| formula | space group | theory | result |
|---|---|---|---|
| spinel Lu2CdSe4 | - | r²SCAN+rVV10 | average on-site force constant of Lu 128 N/m; average on-site force constant of Cd 83 N/m; average on-site force constant of Se 110 N/m |
| Na2Zn(SeO4)2·2H2O | #2 | DFT-r2SCAN | average on-site force constant of Na 41 N/m; average on-site force constant of Zn 143 N/m; average on-site force constant of H 249 N/m; average on-site force constant of Se 946 N/m; average on-site force constant of O 320 N/m |
| ordered Cd0.2Zn0.8Se | #119 | DFT-r2SCAN | average on-site force constant of Cd 96 N/m; average on-site force constant of Zn 96 N/m; average on-site force constant of Se 133 N/m |
| Ag(XeF2)2(PF6) | I4/mcm | r²SCAN+rVV10 | average on-site force constant of Ag 70 N/m; average on-site force constant of P 841 N/m; average on-site force constant of Xe 195 N/m; average on-site force constant of F 168 N/m |
| InPO4·H2O | P-1 | DFT-r2SCAN | average on-site force constant of In 277 N/m; average on-site force constant of H 251 N/m; average on-site force constant of P 1001 N/m; average on-site force constant of O 389 N/m |
| LaFeN2 | #152 | DFT-r2SCAN | average on-site force constant of La 154 N/m; average on-site force constant of Fe 292 N/m; average on-site force constant of N 180 N/m |
| MgBeSn2P4 | I-4 | DFT-r2SCAN | average on-site force constant of Mg 119 N/m; average on-site force constant of Be 111 N/m; average on-site force constant of Sn 187 N/m; average on-site force constant of P 165 N/m |
| NaVO2F2 | P21 | DFT-r2SCAN | average on-site force constant of Na 55 N/m; average on-site force constant of V 658 N/m; average on-site force constant of O 276 N/m; average on-site force constant of F 128 N/m |
| Cs2PtH6 | #225 | DFT-r2SCAN | average on-site force constant of Cs 26 N/m; average on-site force constant of Pt 541 N/m; average on-site force constant of H 95 N/m |
| CaAg | #63 | DFT-r2SCAN | average on-site force constant of Ca 48 N/m; average on-site force constant of Ag 49 N/m |
| Sr2MnN3 | #64 | DFT-r2SCAN | average on-site force constant of Sr 106 N/m; average on-site force constant of Mn 516 N/m; average on-site force constant of N 201 N/m |
| SrIr2Ge2 | I4/mmm | DFT-r2SCAN | average on-site force constant of Sr 83 N/m; average on-site force constant of Ir 218 N/m; average on-site force constant of Ge 192 N/m |